DFT results

| formula | system | method | remark | (+1/0) charge transition level above the a-InGaZnO$_4$ VBM [eV] |
|---|---|---|---|---|
| substitutional carbon (C_O) with additional hydrogen near the a-SiO$_2$/a-InGaZnO$_4$ heterointerface | distance from interface 1 into the amorphous SiO$_2$: 1.2 Å | HSE06 | one site in one model; a metastable level; its depth differs with its charge; this method missed its lab check | 2.22 |